DFT results

* Cu$_2$MgSn$_2$Zr (P-4m2, #115), (001) facet: RPBE hydrogen adsorption energy calculated with the RPBE functional -0.76 eV
* Co$_2$GaGe$_2$ (P-3m1, #164), (0001) facet: RPBE hydrogen adsorption energy calculated with the RPBE functional 0.08 eV, sulfur adsorption energy calculated with the RPBE functional -0.61 eV, RPBE adsorption energy of H relative to that of S 0.69 eV
* Ac$_2$BiTe (R-3m, #166), (10-14) facet: RPBE hydrogen adsorption energy calculated with the RPBE functional 0.20 eV, RPBE adsorption energy of CO -0.45 eV, ΔE_H* − ΔE_CO* from RPBE 0.66 eV
* Mn$_2$Ni$_3$Sn$_2$ (P-4m2, #115), (111) facet: RPBE hydrogen adsorption energy calculated with the RPBE functional -0.52 eV
* LaRhSb (Pnma, #62), (101) facet: RPBE hydrogen adsorption energy calculated with the RPBE functional -0.30 eV
* ErInPt (P-62m, #189), (11-21) facet: RPBE hydrogen adsorption energy calculated with the RPBE functional -0.34 eV, RPBE adsorption energy of CH$_3$ 0.71 eV, ΔE_H* − ΔE_CH$_3$* from RPBE -1.06 eV
* As$_4$Nb$_2$Ta$_3$ (Cm, #8), (101) facet: RPBE hydrogen adsorption energy calculated with the RPBE functional 0.01 eV
* ZrCuSi (Pnma), (210) surface: RPBE hydrogen adsorption energy calculated with the RPBE functional -0.41 eV
* In$_4$Ir$_4$Sc (I-4m2, #119), (1110) facet: RPBE hydrogen adsorption energy calculated with the RPBE functional -0.74 eV, RPBE adsorption energy of CH$_3$ 0.41 eV, ΔE_H* − ΔE_CH$_3$* from RPBE -1.15 eV
* Ge$_2$NpSi (P4/mmm, #123), (111) facet: RPBE hydrogen adsorption energy calculated with the RPBE functional -0.04 eV, RPBE adsorption energy of CO -0.67 eV, ΔE_H* − ΔE_CO* from RPBE 0.63 eV
* Cu$_2$P$_2$Zr (P-3m1, #164), (01-11) facet: RPBE hydrogen adsorption energy calculated with the RPBE functional 0.75 eV, RPBE adsorption energy of CH$_3$ 1.33 eV, ΔE_H* − ΔE_CH$_3$* from RPBE -0.57 eV
* IrPRh (F-43m, #216), (100) facet: RPBE hydrogen adsorption energy calculated with the RPBE functional -0.47 eV, sulfur adsorption energy calculated with the RPBE functional -2.00 eV, RPBE adsorption energy of H relative to that of S 1.53 eV
* LaPdTl (P-62m, #189), (11-21) facet: RPBE hydrogen adsorption energy calculated with the RPBE functional -0.36 eV
* AuPt$_3$ThU (P-4m2, #115), (001) facet: RPBE hydrogen adsorption energy calculated with the RPBE functional -0.11 eV, RPBE adsorption energy of CO -0.54 eV, ΔE_H* − ΔE_CO* from RPBE 0.44 eV
* CRu$_3$Th (Pm-3m, #221), (100) facet: RPBE hydrogen adsorption energy calculated with the RPBE functional -0.98 eV
* GdP$_2$Ru$_2$ (I4/mmm, #139), (001) facet: RPBE hydrogen adsorption energy calculated with the RPBE functional -0.32 eV, RPBE adsorption energy of CH$_3$ 0.52 eV, ΔE_H* − ΔE_CH$_3$* from RPBE -0.84 eV